{"compound": "monoclinic HfO2(-111) hydroxylated to 2.3 bridged and 2.3 terminal OH groups/nm²", "system": "surface O atom (bonded to H and Hf, and to Hf of the adsorbate; 0.1 Å above the adsorbate-free surface's top heavy atom) beside the adsorbed product of the step O-HfCl3* + H2O → O-HfCl2(OH)* + HCl (earlier: HfCl4 binds at O-H and loses Cl as HCl), coverage 0.76 per nm²", "method": "PBEsol ΔSCF on r2SCAN+rVV10 geometries", "remark": "its lab check passed, but had no case like this; the product may have lower forms", "O 1s XPS peak position on a binding-energy scale zeroed at the adsorbate-free surface's vacuum level and calibrated with one measured line [eV]": 537.20, "O 1s core-level shift with respect to the substrate line [eV]": 1.85}
{"compound": "Ru(0001), with a quarter layer of O in hcp hollows (2×2)", "system": "surface O atom (bonded to Ru, and to B of the adsorbate; 0.9 Å above the adsorbate-free surface's top heavy atom) beside reacted BCl3 (split into BCl2 (on O and Ru) and Cl (on Ru)), coverage 0.99 per nm²", "method": "PBEsol ΔSCF on r2SCAN+rVV10 geometries", "remark": "its lab check passed, but had no case like this; other products may be lower", "Fermi-referenced O 1s XPS binding energy calibrated to a single measured peak [eV]": 530.59}
{"compound": "OH-terminated α-cristobalite SiO2(101) bearing 4.9 single Si–OH groups per square nanometer", "system": "O atom (in CH3O3S; bonded to S, and to Si of the surface) of the adsorbed product of the step OH* + MeSO3H → O3SMe* + H2O, coverage 0.61 per nm²", "method": "HSE06 ΔSCF on r2SCAN+rVV10 geometries", "remark": "its lab check passed, but had no case like this; the product may have lower forms", "O 1s XPS peak position on a binding-energy scale zeroed at the adsorbate-free surface's vacuum level and calibrated with one measured line [eV]": 539.30, "O 1s core-level shift with respect to the substrate line [eV]": 1.35}
{"compound": "amorphous SiO2 capacitor with TiN(001) electrodes and 1.7 excess O atoms per nm²", "system": "O atom (bonded to 1 Si at 1.60 Å and 1 Ti at 1.88 Å with an angle of 142°; 1.9 Å into the amorphous SiO2 from the electrode's outer plane) in a stack", "method": "LAK ΔSCF on r2SCAN geometries", "remark": "atoms' shifts narrowly missed their lab check; one small model of the interface; the oxide's binding energies are probably too high", "XPS binding energy of O 1s with respect to the Fermi level, calibrated to a single experimental line [eV]": 530.61}
{"compound": "(110) surface of molybdenum with a 2×1 superstructure of oxygen in threefold hollows at half-monolayer coverage", "system": "O atom (bonded to C) of intact adsorbed tricarbonyl(1,3-cyclohexadiene)ruthenium, coverage 0.89 per nm²", "method": "PBEsol ΔSCF on r2SCAN+rVV10 geometries", "remark": "its lab check passed, but had no case like this; at best metastable, as a reacted form is lower", "Fermi-referenced O 1s XPS binding energy calibrated to a single measured peak [eV]": 532.96}
{"compound": "bare (110)-oriented tungsten surface", "system": "O atom (in OH; bonded to H, and to 3 W of the surface; one of 2 alike) of reacted H2O2 (split into 2 × OH (on W)), coverage 0.88 per nm²", "method": "r2SCAN ΔSCF on r2SCAN+rVV10 geometries", "remark": "its lab check passed, but had no case like this; other products may be lower", "Fermi-referenced O 1s XPS binding energy calibrated to a single measured peak [eV]": 532.74}
{"compound": "bare CoSi2(111), ending in a Si-Co-Si trilayer", "system": "O atom (bonded to C, and to Si of the surface) of intact adsorbed CF3COOH, coverage 0.91 per nm²", "method": "PBEsol ΔSCF on r2SCAN+rVV10 geometries", "remark": "its lab check passed, but had no case like this; at best metastable, as a reacted form is lower", "Fermi-referenced O 1s XPS binding energy calibrated to a single measured peak [eV]": 531.97}
{"compound": "TiN(001)/monoclinic HfO2(010)/TiN(001) capacitor with excess oxygen (3.7 atoms/nm²)", "system": "O atom (bonded to 3 Hf at 2.02 to 2.16 Å; 2.7 Å from the defect's centre; 4.4 Å into the monoclinic HfO2(010) from the electrode's outer plane) at C on O's site (2.2 Å into the monoclinic HfO2(010) from the electrode's outer plane) in a stack", "method": "r2SCAN ΔSCF", "remark": "atoms' shifts narrowly missed their lab check; one small model of the interface; the oxide's binding energies are probably too high", "XPS binding energy of O 1s with respect to the Fermi level, calibrated to a single experimental line [eV]": 530.25}
{"compound": "amorphous SiO2 capacitor with TaN(001) electrodes and 4.0 excess O atoms per nm²", "system": "O atom (bonded to 2 Si at 1.59 to 1.61 Å with an angle of 144°; 4.7 Å into the amorphous SiO2 from the electrode's outer plane) in a stack", "method": "LAK ΔSCF on r2SCAN geometries", "remark": "atoms' shifts narrowly missed their lab check; one small model of the interface; the oxide's binding energies are probably too high", "XPS binding energy of O 1s with respect to the Fermi level, calibrated to a single experimental line [eV]": 532.50}
{"compound": "amorphous Al2O3 with 7.2 OH groups/nm²", "system": "surface O atom (bonded to H and Al, and to Al of the adsorbate; 0.1 Å below the adsorbate-free surface's top heavy atom) beside intact adsorbed AlMe2Cl, coverage 0.90 per nm²", "method": "PBEsol ΔSCF on r2SCAN+rVV10 geometries", "remark": "its lab check passed, but had no case like this; one small patch, and a learned potential made the glass; the surface is metastable, as it has a lower form; a bond of the surface opens", "O 1s XPS peak position on a binding-energy scale zeroed at the adsorbate-free surface's vacuum level and calibrated with one measured line [eV]": 538.02, "O 1s core-level shift with respect to the substrate line [eV]": 1.98}
{"compound": "amorphous InGaZnO4 with 6.9 OH groups/nm²", "system": "surface O atom (bonded to H and Zn, and to Al of the adsorbate; 1.5 Å below the adsorbate-free surface's top heavy atom) beside reacted AlEt3 (split into C4H10Al (on O) and C2H5 (on Ga)), coverage 0.86 per nm²", "method": "r2SCAN ΔSCF on r2SCAN+rVV10 geometries", "remark": "its lab check passed, but had no case like this; one small patch, and a learned potential made the glass; the surface is metastable, as it has a lower form; other products may be lower", "O 1s XPS peak position on a binding-energy scale zeroed at the adsorbate-free surface's vacuum level and calibrated with one measured line [eV]": 536.73, "O 1s core-level shift with respect to the substrate line [eV]": 2.18, "initial-state contribution to the O 1s core-level shift relative to the substrate peak [eV]": 0.87, "final-state component of the O 1s CLS (referenced to the substrate line) [eV]": 1.31}
{"compound": "amorphous SiO2 layer between (110)-oriented tungsten electrodes with an additional 1.8 oxygen atoms per square nanometre", "system": "O atom (bonded to 2 Si at 1.60 to 1.61 Å with an angle of 146°; 5.0 Å into the amorphous SiO2 from the electrode's outer plane) in a stack", "method": "LAK ΔSCF on r2SCAN geometries", "remark": "atoms' shifts narrowly missed their lab check; one small model of the interface; the stack has a lower, rebuilt form; the oxide's binding energies are probably too high", "XPS binding energy of O 1s with respect to the Fermi level, calibrated to a single experimental line [eV]": 532.96}
{"compound": "TiN(111), with a full layer of O in the places of the next N, and H on one O in three", "system": "O atom (bonded to O, and to Ti of the surface; one of 2 alike) of intact adsorbed O2, coverage 1.08 per nm²", "method": "RPBE ΔSCF on r2SCAN+rVV10 geometries", "remark": "its lab check passed, but had no case like this; an idealized termination; at best metastable, as a reacted form is lower; a bond of the surface opens", "Fermi-referenced O 1s XPS binding energy calibrated to a single measured peak [eV]": 531.35}
{"compound": "Si0.5Ge0.5(100) passivated with OH on the Si end and H on the Ge end of every dimer, switching sides from one dimer to the next in the row", "system": "O atom (in ClMoO2; bonded to Mo; accepting an H bond from O; one of 2 alike) of the adsorbed product of the step O-H* + MoO2Cl2 → O-MoO2Cl* + HCl, coverage 0.82 per nm²", "method": "HSE06 ΔSCF on r2SCAN+rVV10 geometries", "remark": "its lab check passed, but had no case like this; one random arrangement of the alloy; the product may have lower forms; less sure, as electrons probably drifted into a level that the hole pulls down", "O 1s XPS peak position on a binding-energy scale zeroed at the adsorbate-free surface's vacuum level and calibrated with one measured line [eV]": 535.66}
{"compound": "hydroxyl-terminated MgO(111) with 13.1 bridging OH groups per square nanometer", "system": "surface O atom (bonded to 2 H and 3 Mg; donating an H bond to Cl, donating 2 H bonds to O; 0.2 Å above the adsorbate-free surface's top heavy atom) beside reacted HCl (split into Cl (with no bond to the surface) and H (on O)), coverage 1.09 per nm²", "method": "HSE06 ΔSCF on r2SCAN+rVV10 geometries", "remark": "its lab check passed, but had no case like this; other products may be lower", "O 1s XPS peak position on a binding-energy scale zeroed at the adsorbate-free surface's vacuum level and calibrated with one measured line [eV]": 535.96, "O 1s core-level shift with respect to the substrate line [eV]": 3.88}
{"compound": "clean anatase TiO2(101)", "system": "O atom (in MoO2; bonded to Mo) of the adsorbed product of the step MoO2Cl* → MoO2* + Cl* (earlier: MoO2Cl2 dissociates at its bond to Cl), coverage 0.86 per nm²", "method": "PBEsol ΔSCF on r2SCAN+rVV10 geometries", "remark": "its lab check passed, but had no case like this; the product may have lower forms", "O 1s XPS peak position on a binding-energy scale zeroed at the adsorbate-free surface's vacuum level and calibrated with one measured line [eV]": 536.10, "O 1s core-level shift with respect to the substrate line [eV]": 0.43}
{"compound": "SiO2 (amorphous) on Ga2O3(-201) (β phase)", "system": "mean line of the regular O atoms inside the amorphous SiO2 in a stack", "method": "PBEsol ΔSCF on HSE06 geometries", "remark": "one small model of the interface; includes this model's interface dipole", "core-level O 1s binding energy (from the valence band maximum of β-Ga2O3, calibrated to one measured line) [eV]": 530.38}
{"compound": "gaseous isopropoxodimethylaluminium dimer ([AlMe2(OiPr)]2)", "system": "O atom (bonded to C and 2 Al; one of 2 alike), isolated molecule", "method": "HSE06 ΔSCF on r2SCAN+rVV10 geometries", "remark": "its lab check passed, but lacked some of these elements", "O 1s ionization potential (IP, relative to vacuum, aligned to one experimental line) [eV]": 537.72, "O 1s BE shift from O with 2 bonded H neighbors in H2O vapor [eV]": -2.18}
{"compound": "amorphous Ta2O5 with 4.7 OH groups/nm²", "system": "surface O atom (bonded to 2 Ta, and to Hf of the adsorbate; 1.9 Å below the adsorbate-free surface's top heavy atom) beside the adsorbed product of the step O-HfCl3* + H2O → O-HfCl2(OH)* + HCl (earlier: HfCl4 binds at O-H and loses Cl as HCl), coverage 0.79 per nm²", "method": "HSE06 ΔSCF on r2SCAN+rVV10 geometries", "remark": "its lab check passed, but had no case like this; one small patch, and a learned potential made the glass; the surface is metastable, as it has a lower form; the product may have lower forms", "O 1s XPS peak position on a binding-energy scale zeroed at the adsorbate-free surface's vacuum level and calibrated with one measured line [eV]": 535.37, "O 1s core-level shift with respect to the substrate line [eV]": 0.06}
{"compound": "pair of Ru(0001) electrodes separated by amorphous HfO2", "system": "mean line of the regular O atoms 3 to 5.5 Å from the metal in the amorphous HfO2 in a stack", "method": "r2SCAN ΔSCF", "remark": "one small model of the interface; the stack has a lower, rebuilt form; the oxide's binding energies are probably too high", "XPS binding energy of O 1s with respect to the Fermi level, calibrated to a single experimental line [eV]": 530.32}
{"compound": "bare, unpassivated (001) surface of the C54 polymorph of TiSi2", "system": "O atom (in O4Ru; bonded to Ru, and to Si and Ti of the surface; one of 4 alike) of reacted RuO4 (split into O3Ru (on Si and Ti) and O (on Si and Ti)), coverage 0.64 per nm²", "method": "RPBE ΔSCF on r2SCAN+rVV10 geometries", "remark": "its lab check passed, but had no case like this; the thin slab distorts; the surface is metastable, as it has a lower form; other products may be lower", "Fermi-referenced O 1s XPS binding energy calibrated to a single measured peak [eV]": 530.49}
{"compound": "2×1-reconstructed Si(100) slab with both atoms of every dimer singly Cl-terminated", "system": "O atom (in O4Ru; bonded to Ru, and to 2 Si of the surface; O-Ru 2.26 Å, O-surface Si 1.65 to 1.72 Å; one of 2 alike) of reacted RuO4 (split into Ru (on Si) and 4 × O (on Si)), coverage 0.85 per nm²", "method": "r2SCAN ΔSCF on r2SCAN+rVV10 geometries", "remark": "its lab check passed, but had no case like this; other products may be lower; less sure, as electrons probably drifted into a level that the hole pulls down", "O 1s XPS peak position on a binding-energy scale zeroed at the adsorbate-free surface's vacuum level and calibrated with one measured line [eV]": 537.39}
{"compound": "(0001) surface of 4H-SiC with every top-layer Si atom terminated by a single OH", "system": "surface O atom (bonded to H and Si, and to Zr of the adsorbate; donating an H bond to O; level with the adsorbate-free surface's top heavy atom; one of 2 alike) beside reacted Zr(NMe2)4 (turned into C8H26N4Zr (with H2 from the slab, on O)), coverage 1.02 per nm²", "method": "r2SCAN ΔSCF on r2SCAN+rVV10 geometries", "remark": "its lab check passed, but had no case like this; an idealized termination; other products may be lower", "O 1s XPS peak position on a binding-energy scale zeroed at the adsorbate-free surface's vacuum level and calibrated with one measured line [eV]": 537.04}
{"compound": "amorphous Al2O3 between Ru(0001) electrodes", "system": "O atom (bonded to 3 Al at 1.76 to 1.89 Å; 3.7 Å into the amorphous Al2O3 from the electrode's outer plane) in a stack", "method": "r2SCAN ΔSCF", "remark": "atoms' shifts narrowly missed their lab check; one small model of the interface; the stack has a lower, rebuilt form; the oxide's binding energies are probably too high", "XPS binding energy of O 1s with respect to the Fermi level, calibrated to a single experimental line [eV]": 531.76}
{"compound": "bare Co(0001)", "system": "O atom (bonded to O, and to 2 Co of the surface) of intact adsorbed O2, coverage 1.19 per nm²", "method": "RPBE ΔSCF on r2SCAN+rVV10 geometries", "remark": "at best metastable, as a reacted form is lower", "Fermi-referenced O 1s XPS binding energy calibrated to a single measured peak [eV]": 530.85}
{"compound": "bare m-ZrO2(-111) surface", "system": "surface O atom (bonded to 2 Zr; level with the surface's top heavy atom; one of 3 alike)", "method": "PBEsol ΔSCF on r2SCAN+rVV10 geometries", "remark": "its lab check passed, but had no case like this", "O 1s ionization potential (IP, relative to vacuum, aligned to one experimental line) [eV]": 534.43, "O 1s core-level shift with respect to the substrate line [eV]": -0.90}
{"compound": "a-HfO2 and a-SiO2 between two TiN(001) electrodes (+1.7 O/nm²)", "system": "O atom (bonded to 3 Hf at 2.06 to 2.15 Å; 3.6 Å from the defect's centre; 4.5 Å into the amorphous HfO2 from the electrode's outer plane) at Ti on Hf's site (2.1 Å into the amorphous HfO2 from the electrode's outer plane) in a stack", "method": "r2SCAN ΔSCF", "remark": "atoms' shifts narrowly missed their lab check; one small model of the interface; includes a wider rearrangement of the stack; the oxide's binding energies are probably too high", "XPS binding energy of O 1s with respect to the Fermi level, calibrated to a single experimental line [eV]": 531.17}
{"compound": "clean bixbyite In2O3(111) surface", "system": "O atom (in C5H7O2; bonded to C, and to In of the surface; one of 2 alike) of reacted acetylacetone (enol) (split into C5H7O2 (on In) and H (on O)), coverage 0.56 per nm²", "method": "PBEsol ΔSCF on r2SCAN+rVV10 geometries", "remark": "other products may be lower", "O 1s XPS peak position on a binding-energy scale zeroed at the adsorbate-free surface's vacuum level and calibrated with one measured line [eV]": 536.76, "O 1s core-level shift with respect to the substrate line [eV]": 1.65}